First-principles data

At the r2SCAN level, the (110) intermetallic TiTaRu2 surface [P4/mmm] (film 8.7 angstroms in thickness) shows a mean distance to the nearest neighbour of 2.618 Å, a distance between the film's outermost nuclei of 6.782 Å and a shortest distance between two atoms of 2.537 Å.